Computed values

cubic VC by rev-vdW-DF2 (remark: without LO-TO splitting) -> highest phonon wavenumber at q = 0 (without LO–TO splitting) 554 cm^-1